Computed values

Calculations on the Si3H8* → SiH3SiH2SiH2* + H* step on Si-terminated NbSi2(10-12) at a N(CH3)2 precoverage of 3.9 nm⁻² (1.53 nm² of surface per periodic cell) with rev-vdW-DF2 (remark: this method missed its lab check on clean surfaces' barriers; the layer rearranges into a higher form than its reference, and a lower one may exist; an adsorbate has partly split; an adsorbed state may be short-lived; the surface itself rearranges) yield a reverse activation energy relative to the separately adsorbed products of 0.66 eV.

Calculations on the reaction Si3H8* → SiH3SiH2SiH2* + H* on Si-terminated Mo3Si(110) precovered with 14.8 F per nm² (1.35 nm² cell) with RPBE//rev-vdW-DF2 (remark: the surface itself rearranges; the layer rearranges into a lower form than its reference; the layer has a lower arrangement that the search missed; counts from the reactant's rearranged layer; the top may be too high, as its layer is in a higher form than the reactant's; may include a further rebuilding of the surface) yield a reverse activation energy relative to the separately adsorbed products of 0.89 eV.

With RPBE//rev-vdW-DF2, we obtain for the reaction CCO* → C2* + O* on Mo(321) precovered with 18.9 O per nm² (1.11 nm² cell) (remark: the surface itself rearranges; the layer rearranges into a higher form than its reference, and a lower one may exist; an adsorbed state may be short-lived; the layer has a lower arrangement that the search missed; the barrier may be too high, as the path starts above the reactants' lowest state; counts from the reactant's rearranged layer; the top may be too high, as its layer is in a higher form than the reactant's; may include a further rebuilding of the surface) a reverse activation energy relative to the separately adsorbed products of 2.92 eV.

Calculations on the elementary step HCOOH* ⟶ CHOH* + O* on a Ru(10-15) surface precovered with 2,3-dimethylbutadiene at 1.2 nm⁻² (1.69 nm² cell, dmbd: 2,3-dimethylbutadiene) with rev-vdW-DF2 (remark: this method missed its lab check on clean surfaces' barriers) yield a reverse activation energy relative to the separately adsorbed products of 1.51 eV.

With RPBE//rev-vdW-DF2, we obtain for the reaction SiH3* → SiH2* + H* on Si-terminated IrSi(011) (axes b < a < c) precovered with 15.3 Si per nm² (1.57 nm² cell) (remark: the surface itself rearranges; the layer is metastable) a reverse activation energy relative to the separately adsorbed products of 1.40 eV.

With r2SCAN+rVV10//rev-vdW-DF2, we obtain for the reaction H2* + Cl* → HCl* + H* on Ni-terminated δ-Ni2Si(100) (axes b < a < c) precovered with 5.7 Cl per nm² (1.05 nm² of surface per periodic cell) (remark: the same calculation in rev-vdW-DF2 missed its lab check on clean surfaces' barriers; an adsorbed state may be short-lived) a reverse activation energy relative to the separately adsorbed products of 0.64 eV.

With r2SCAN+rVV10//rev-vdW-DF2, we obtain for N2O* → NO* + N* on EtCp-precovered Ir(111) (1.9 EtCp/nm²) (1.61 nm² of surface per periodic cell) (remark: the same calculation in rev-vdW-DF2 missed its lab check on clean surfaces' barriers; the layer rearranges into a lower form than its reference) a reverse activation energy relative to the separately adsorbed products of 1.79 eV.

With rev-vdW-DF2, we obtain for the reaction Ru(dmbd)* → Ru(CH3C(CH)C(CH2)CH3)* + H* on Ru/Si-terminated CsCl-type RuSi(110) precovered with 14.4 Si per nm² (0.97 nm² cell, dmbd: 2,3-dimethylbutadiene) (remark: this method missed its lab check on clean surfaces' barriers; the surface itself rearranges; an adsorbed state may be short-lived; the barrier may be too high, as the path starts above the reactants' lowest state; the layer rearranges into a higher form than its reference, and a lower one may exist; the barrier may be too low, as DFT didn't follow the whole path) a reverse activation energy relative to the separately adsorbed products of 1.42 eV.